Calculated properties

We ran RPBE-D3//r2SCAN+rVV10 on SiMe3F adsorbed on amorphous Al2O3 with 7.2 OH per nm² (not dissociated, surface concentration 0.90E14 cm-2) (remark: not checked against measurements; one small patch, and a learned potential made the glass; the surface is metastable, as it has a lower form) and found that its E_ads (negative for stable adsorption) is -0.69 eV.

When ZnEt2 adsorbed on β-Si3N4(0001) with 6.0 NH2 and 6.0 NH per nm² (coverage 0.67 per nm², intact) is calculated with CCSD(T)-corrected RPA+rSE//r2SCAN+rVV10 (remark: not checked against measurements), the E_ads (negative for stable adsorption) is -0.64 eV.

When NH3 adsorbed on the (0001) face of ruthenium already covered with 1.3 cyclopentadienyl ligands per square nanometer (in-plane cell area 1.59 nm²) is calculated with optB88-vdW//rev-vdW-DF2 (remark: the same calculation in rev-vdW-DF2 missed its lab check on clean surfaces), the adsorption energy (negative values indicate binding) is -1.01 eV.

We ran RPA@PBEsol//r2SCAN+rVV10 on HF adsorbed on α-cristobalite SiO2(101) with 4.9 OCH3 per nm² (coverage 0.61 per nm², intact) (remark: not checked against measurements) and found that its E_ads (negative for stable adsorption) is -0.43 eV.

We ran HSE06-D3//r2SCAN+rVV10 on CF2/hydroxylated bixbyite Y2O3(111), bridging OH density 3.1 nm⁻² (not dissociated, surface concentration 0.52E14 cm-2) (remark: not checked against measurements; at best metastable, as a reacted form is lower in r2SCAN+rVV10) and found that its E_ads (negative for stable adsorption) is -2.40 eV.

We ran rev-vdW-DF2 on Mo(CH2CHCH2)Cp(CO)2 adsorbed on Mo(110) precovered with 4.6 NH per nm² (in-plane cell area 1.75 nm²) (remark: this method missed its lab check on clean surfaces) and found that its adsorption energy (negative values indicate binding) is -4.78 eV.

When acetylacetone (enol) adsorbed on bare Si(100), with buckled dimers (p(2×2)) (coverage 0.85 per nm², intact) is calculated with HSE06-D3//r2SCAN+rVV10 (remark: the same calculation in r2SCAN+rVV10 missed its lab check; at best metastable, as a reacted form is lower in r2SCAN+rVV10), the E_ads (negative for stable adsorption) is -2.57 eV.

When SiH3(NMe2) adsorbed on AlN(0001), with NH2 on three in four of the top Al atoms and NH3 on the rest (not dissociated, surface concentration 1.00E14 cm-2) is calculated with ωB97M-V//r2SCAN+rVV10 (remark: not checked against measurements; the slab has an unscreened polarization field), the E_ads (negative for stable adsorption) is -0.56 eV.

When CH4 adsorbed on bare monoclinic HfO2(-111) (coverage 0.76 per nm², intact) is calculated with ωB97M-V//r2SCAN+rVV10, the E_ads (negative for stable adsorption) is -0.31 eV.

We ran r2SCAN+rVV10 on AlHMe2 adsorbed on bare anatase TiO2(101) (not dissociated, surface concentration 0.86E14 cm-2) (remark: not checked against measurements; counts from the monomer, though the vapour can be largely dimers) and found that its E_ads (negative for stable adsorption) is -2.00 eV.

We ran r2SCAN+rVV10 on atomic N adsorbed on a free sheet of graphene (adsorbate loading of 0.77 per nm²) (remark: not checked against measurements) and found that its E_ads (negative for stable adsorption) is -0.41 eV and its adsorption energy per half N2 molecule consumed, free N2 as reference is 4.38 eV.

When Zr(NMe2)4 adsorbed on a free monolayer of MoS2, with one top S in 16 missing (not dissociated, surface concentration 0.72E14 cm-2) is calculated with rev-vdW-DF2//r2SCAN+rVV10 (remark: not checked against measurements; the gap nearly closes, so it's sensitive to the cell and method; a bond of the surface opens), the E_ads (negative for stable adsorption) is -0.86 eV.

We ran vdW-DF2 on H2O on the TiN(111) surface with a full monolayer of F substituting for the next N layer (not dissociated, surface concentration 1.08E14 cm-2) (remark: not checked against measurements; an idealized termination) and found that its E_ads (negative for stable adsorption) is -0.14 eV.

When HN(CH3)2* on Co/Si-terminated CoSi2(110) is calculated with RPBE//rev-vdW-DF2 (remark: the same calculation in rev-vdW-DF2 missed its lab check), the adsorption energy (negative values indicate binding) is -0.51 eV and the formation energy E_f with respect to gaseous CH4, NH3 and H2 is 1.68 eV.